Simulation summary

[DFT (PBE)] AlB5P6 [Cm, #8]: electron effective mass = 0.32 m_e
[GLLB-SC] ordered Cd0.25Zn0.75S0.5Se0.5 [P3m1, #156], -3.6% (0001) biaxial strain: electron effective mass = 0.14 m_e
[DFT (LDA)] TlAsF6 [R-3, #148]: electron effective mass = 1.18 m_e
[DFT (PBEsol)] Zr3Ge3N8 [R3, #146]: electron effective mass = 2.22 m_e
[rev-vdW-DF2] SnMgS2 [P4mm]: electron effective mass = 0.35 m_e
[DFT (PBEsol)] SnHfO2S [P4/mmm, #123]: electron effective mass = 0.12 m_e
[DFT (PBE)] ordered W0.75Mo0.25Se1.5Te0.5 [Pm, #6], -1.6% (001) biaxial strain (remark: doubtful): electron effective mass = 0.42 m_e
[PBE+D3(BJ)] AlBN2 [P-6m2, #187], P = 0.5 GPa: electron effective mass = 0.72 m_e
[DFT (PBEsol)] CuGaW2O8 [P2]: electron effective mass = 1.55 m_e
[DFT (r2SCAN)] KNbSe3 [R3m]: electron effective mass = 0.42 m_e
[PW91] KScZr2O6 [Amm2, #38]: electron effective mass = 1.52 m_e
[DFT (PBE)] MgZnO2 [P3m1], at 10 GPa: electron effective mass = 0.27 m_e
[DFT (r2SCAN)] Li5AgO2S [P4/mmm], +1.5% uniaxial strain along [100], other dimensions held (remark: doubtful): electron effective mass = 0.82 m_e
[r2SCAN+rVV10] KLaSn2O6 [P4/mmm], +2% biaxial strain in the (110) plane: electron effective mass = 0.23 m_e
[DFT (PBE)] GaAl2N3 [P3m1], +3% uniaxial strain along [0001]: electron effective mass = 0.22 m_e
[mBJ] ordered Mg0.4Zn0.6O [R3m, #160], P = 8 GPa: electron effective mass = 0.39 m_e